## ZrTiCS [No. 160], (11-20) face, 10.0 Å slab
vdW-DF-cx results
work function Φ: 3.20 eV

## PdTe2, (10-10) surface slab, ca. 11 Å thick, outermost tellurium exchanged for selenium
DFT (r2SCAN) results
work function Φ: 5.37 eV

## WP, (11-20) surface slab, ca. 10 Å thick, outermost phosphorus exchanged for antimony
DFT-PBEsol results
work function Φ: 4.57 eV

## C54 TiSi2, (110) face, 8.2 Å slab
r²SCAN+D3(BJ) results
work function Φ: 4.01 eV
observed: TiSi2 (Fddd): work function = 3.95 eV

## In, (100) film, about 8 Å thick, with Ag for the outermost In
DFT-PBEsol results
work function Φ: 4.28 eV

## HfZrO4 [No. 65], (010) face, 3.5 Å slab
DFT-PBE results
work function Φ: 5.70 eV

## Be2B, (111) surface slab, ca. 11 Å thick, outermost beryllium exchanged for scandium
DFT-PBE results
work function Φ: 3.80 eV

## MoPt2-type VPt2, (001) face, 12.6 Å slab
DFT-PBEsol results
work function Φ: 5.37 eV

## CoPd2Ni [No. 25], (110) face, 8.5 Å slab
DFT-PBEsol results
work function Φ: 5.13 eV

## NbMo [No. 65], (010) face, 18.2 Å slab
DFT-PBEsol results
work function Φ: 4.61 eV

## PbGeCTe [No. 160], ultrathin sheet, 2-layer slab
DFT (LDA) results
remark: doubtful
work function Φ: 3.44 eV

## IrNiSi2 [No. 25], (110) face, 6.7 Å slab
RPBE results
work function Φ: 4.60 eV

## CrMo3C2N2 [No. 187], (11-20) face, 4.2 Å slab
DFT (LDA) results
remark: doubtful
work function Φ: 4.51 eV

## PtPdSi2 [No. 11], (010) face, 5.3 Å slab
DFT-PBEsol results
work function Φ: 4.76 eV

## B2 FeAl, (110) face, 10.1 Å slab
DFT-PBEsol results
work function Φ: 4.65 eV

## VPtNi [No. 44], (010) face, 7.3 Å slab
DFT-PBEsol results
work function Φ: 4.65 eV

## CrSn2, (0001) surface slab, ~7 Å thick
DFT-PBE results
work function Φ: 4.05 eV

## B27 TiSi, (100) face, 13.1 Å slab
DFT-PBE results
work function Φ: 2.95 eV

## Au, (001) face, 8.2 Å slab
RPBE results
work function Φ: 4.87 eV
observed: work function = 5.47 eV (fcc, single crystal, (001) face)

## θ-TaN, (11-20) face, 8.8 Å slab
DFT-PBEsol results
work function Φ: 4.51 eV
observed: TaN (phase not stated): work function = 4.3 eV (film, approximate, gate metal)

## VFe, (110) film, about 10 Å thick, with Co for the outermost V
DFT-PBE results
remark: doubtful
work function Φ: 4.70 eV

## La2MnGa6, (111) surface slab, slab thickness of about 10 Å, indexed in the ordered cell, Ga atoms nearest the surface replaced with Ge
DFT-PBE results
work function Φ: 3.83 eV

## C11b WSi2, (001) face, 3.9 Å slab
WC results
work function Φ: 4.53 eV
observed: WSi2 (I4/mmm): work function = 4.7 eV (300 K)

## NbAs2 [No. 12], (100) face, 12.1 Å slab
DFT (LDA) results
work function Φ: 4.87 eV